- aqueous cleavage of the Ti-N bond of Ti(OH)3-NHTi(OH)3 (a cluster model of the oxidised surface of a nitride of Ti) by water (helped by NH3), 3 extra explicit H2O, [etchant] = 1 M, hydrolysis pathway: ωB97M-V/SMD//B3LYP-D4 (remark: this method missed its lab check; includes the metal's uptake of water; the metal may hold too few waters; forms with a further bridge, which can be much lower, were left out) electronic energy of the transition state relative to the separated reactants (Ti-N breaks) -87.4 kJ/mol